Computed values

Within r²SCAN, interstitial Co in monoclinic HfO2 [P21/c] (net spin 1 μB at charge +2 and 2 μB at charge +1) is found to have a mass-weighted displacement ΔQ between the charge states (+2/+1) of 2.09 amu^½ Å and a largest displacement of an atom between the charge states (+2/+1) of 0.14 Å.